Formula, Space group, Case, Functional, Computed band gap [eV], expt.
ordered InSe0.5S0.5, R3m, -, HSE06, 1.40, -
calcite-type ScBO3, R-3c, -, PBE, 4.17, -
Na2ClF, P4/mmm, "(110) surface, 8.0 Å film", PBEsol, 5.24, -
HfO2(100), P4_2/nmc, film 7.2 angstroms in thickness, LDA, 3.60, "bulk HfO2 (monoclinic, P21/c): band gap = 5.7 eV"